organosilicate glass (SiCOH) with one methyl group to three Si (modelled as Si30C10O55H30), one CH4 molecule, at one cell's bottleneck, centred 1.16 Å from the nearest atom of the undisturbed glass, closest contact H to H 2.15 Å by r²SCAN+rVV10 (remark: not checked against measurements; the glass is a bond-switching model) → permeation energy barrier ΔE<sub>perm</sub> (top of the easiest pathway through the glass, with the free gas as zero) 0.66 eV, percolation barrier for diffusion through the glass, measured from the deepest site 0.95 eV, change in the permeation barrier due to zero-point motion 0.08 eV
organosilicate glass (SiCOH) with one methyl group to each Si (modelled as Si22C22O33H66), one Xe atom, at one cell's bottleneck, centred 1.77 Å from the nearest atom of the undisturbed glass, closest contact Xe to H 2.82 Å by r²SCAN+rVV10 (remark: not checked against measurements; the glass is a bond-switching model) → permeation energy barrier ΔE<sub>perm</sub> (top of the easiest pathway through the glass, with the free gas as zero) 0.24 eV, percolation barrier for diffusion through the glass, measured from the deepest site 0.45 eV, change in the permeation barrier due to zero-point motion 0.01 eV
Si<sub>4</sub>O<sub>5</sub>N<sub>2</sub> glass, one CH4 molecule, at one supercell's bottleneck, ringed by 6 Si, 3 N and 3 O atoms and centred 1.97 Å from the nearest atom of the empty host, with a closest H–O contact of 1.89 Å by PBE0-D3(BJ) on r²SCAN+rVV10 geometries (remark: not checked against measurements; a learned potential made the glass) → permeation energy barrier ΔE<sub>perm</sub> (top of the easiest pathway through the glass, with the free gas as zero) 2.23 eV, percolation barrier for diffusion through the glass, measured from the deepest site 2.55 eV
amorphous SiN:H containing 20 at.% hydrogen (modeled as Si<sub>44</sub>N<sub>62</sub>H<sub>26</sub>), one CH4 molecule, at the bottleneck of one simulation cell, in a ring of 6 Si and 6 N, centered 1.77 Å from the nearest atom of the unperturbed glass, shortest contact H–H 1.62 Å by rev-vdW-DF2 on r²SCAN+rVV10 geometries (remark: not checked against measurements; the glass is a bond-switching model) → permeation energy barrier ΔE<sub>perm</sub> (top of the easiest pathway through the glass, with the free gas as zero) 3.70 eV, percolation barrier for diffusion through the glass, measured from the deepest site 3.17 eV